Compound	Symmetry	System	Method	Remark	Result
MgO	-	F substituting for O neighboring Ti substituting for Mg, charge 0, spin 3/2, about Cs symmetry, nucleus: O with 6 Mg at 2.10 to 2.13 Å, 3.58 Å from the atom with the most spin, mean of 2 alike	DD-PBE0 on HSE06 geometries	-	a_iso(¹⁷O) -3.75 MHz; ¹⁷O dipolar hyperfine coupling T (A∥ = a_iso + 2T) -0.47 MHz; ¹⁷O quadrupole coupling constant 0.40 MHz; net spin within the atom's Voronoi cell 0.009 electrons
cubic Y2O3	Ia-3	Zr substituting for Y neighboring interstitial O, charge 0, spin 1/2, on the Y site with 6 O at a mean 2.28 Å, about C1 symmetry, nucleus: O with 1 Zr at 2.12 Å, 1 O at 2.17 Å and 3 Y at 2.30 to 2.52 Å, part of the defect and with the most spin	DD-PBE0 on HSE06 geometries	this charge is never the stable one	a_iso(¹⁷O) -54.3 MHz; ¹⁷O dipolar hyperfine coupling T (A∥ = a_iso + 2T) -96.4 MHz; ¹⁷O quadrupole coupling constant -10.9 MHz; net spin within the atom's Voronoi cell 0.612 electrons
monoclinic HfO2	-	Si substituting for Hf neighboring Si substituting for Hf, charge -1, spin 1/2, about C1 symmetry, nucleus: O with 1 Si at 1.67 Å and 2 Hf at 2.12 to 2.19 Å, 1.67 Å from the atom with the most spin	PBEsol on HSE06 geometries	this charge is never the stable one	a_iso(¹⁷O) -51.3 MHz; ¹⁷O dipolar hyperfine coupling T (A∥ = a_iso + 2T) -7.12 MHz; ¹⁷O quadrupole coupling constant -3.28 MHz; net spin within the atom's Voronoi cell 0.046 electrons
sapphire (Al2O3)	-	Be substituting for Al, charge +1, spin 1, about C1 symmetry, nucleus: O with 4 Al at 1.88 to 2.02 Å, 2.45 Å from the atom with the most spin	PBEsol on HSE06 geometries	-	a_iso(¹⁷O) -7.45 MHz; ¹⁷O dipolar hyperfine coupling T (A∥ = a_iso + 2T) -14.3 MHz; ¹⁷O quadrupole coupling constant -1.25 MHz; net spin within the atom's Voronoi cell 0.176 electrons
monoclinic ZrO2	-	Ga substituting for Zr neighboring N substituting for O, charge +1, spin 1/2, on the O site with 3 Zr at a mean 2.09 Å, about C1 symmetry, nucleus: O with 3 Zr at 2.03 to 2.19 Å, 2.84 Å from the atom with the most spin	r²SCAN on HSE06 geometries	this charge is never the stable one; in a test radical the isotropic part was over 25% off the all-electron value	a_iso(¹⁷O) -7.86 MHz; ¹⁷O dipolar hyperfine coupling T (A∥ = a_iso + 2T) -3.79 MHz
HfZrO4	Pc	C substituting for O neighboring Sr substituting for Hf, polar orthorhombic phase, Hf and Zr in alternate (001) planes, charge +1, spin 1/2, on the O site with 2 Hf and 2 Zr at a mean 2.19 Å, about C1 symmetry, nucleus: O with 1 C at 1.39 Å, 2 Hf at 2.18 to 2.34 Å and 1 Zr at 2.31 Å, 1.39 Å from the atom with the most spin	DD-PBE0 on HSE06 geometries	this charge is never the stable one	a_iso(¹⁷O) -10.0 MHz; ¹⁷O dipolar hyperfine coupling T (A∥ = a_iso + 2T) -14.6 MHz; ¹⁷O quadrupole coupling constant -6.65 MHz; net spin within the atom's Voronoi cell 0.087 electrons
ZrSiO4	I4_1/amd	O vacancy neighboring the O vacancy, charge -1, spin 1/2, about C2 symmetry, nucleus: O with 1 Si at 1.68 Å and 2 Zr at 2.16 to 2.21 Å, 4.41 Å from the atom with the most spin, mean of 2 alike	PBEsol on HSE06 geometries	this charge is never the stable one	a_iso(¹⁷O) 2.33 MHz; ¹⁷O dipolar hyperfine coupling T (A∥ = a_iso + 2T) 0.31 MHz; ¹⁷O quadrupole coupling constant -2.38 MHz; net spin within the atom's Voronoi cell 0.000 electrons
alpha-quartz SiO2	-	Hf substituting for Si neighboring Hf substituting for Si, charge -1, spin 1/2, about C1 symmetry, nucleus: O with 1 Si at 1.59 Å and 1 Hf at 1.95 Å, 1.95 Å from the atom with the most spin	PBEsol on HSE06 geometries	-	a_iso(¹⁷O) -22.1 MHz; ¹⁷O dipolar hyperfine coupling T (A∥ = a_iso + 2T) -1.94 MHz; ¹⁷O quadrupole coupling constant -2.52 MHz; net spin within the atom's Voronoi cell 0.021 electrons